First-principles data

Crystal & Case & Method & Remark & Result \\
\hline
bare Cu2O(111) & etch step CH2F2(g) → CH2F (on 1 Cu) + F (on 1 Cu), with the surface's Cu-Cu and Cu-Cu formed (CH2F2 breaking its C-F bond), 1.24 nm² cell & r2SCAN+rVV10 & the surface is metastable, as it has a lower form; charges from the smooth valence density & Bader charge summed over all atoms from the incoming gas in the adsorbed-product configuration -0.80 e \\
MoS$_{2}$ monolayer in which one upper S atom in 16 is vacant & etch step CH3Cl(g) → CH3 (near the surface, with no covalent bond to it) + Cl (on 3 Mo) (CH3Cl breaking its C-Cl bond), simulation cell of 1.40 nm² & r2SCAN+rVV10 & charges from the smooth valence density & overall Bader (AIM) charge on the atoms of gas-phase origin at the TS geometry -0.33 e; Bader charge summed over all atoms from the incoming gas in the adsorbed-product configuration -0.52 e \\